First-principles data

CaN6Y2Zr3 in No. 12 / r2SCAN meta-GGA / formation energy: -1.91 eV per atom
LiHoSe2 in R-3m / r2SCAN meta-GGA / shear modulus μ: 28.0 GPa / elastic modulus: 69.6 GPa / Poisson's ratio: 0.24 / mass density: 5.99 g cm⁻³ / bulk modulus (K): 44.3 GPa / elastic anisotropy index Aᵁ: 0.62
CaCu5In in R-3m / r2SCAN meta-GGA / formation energy: -0.16 eV per atom
Eu2MoO6V in No. 2 / r2SCAN+U / mean atoms-in-molecules (AIM) basin volume for Eu: 16.0 Å3 / mean atoms-in-molecules (AIM) basin volume for V: 7.5 Å3 / mean atoms-in-molecules (AIM) basin volume for Mo: 10.2 Å3 / mean atoms-in-molecules (AIM) basin volume for O: 12.0 Å3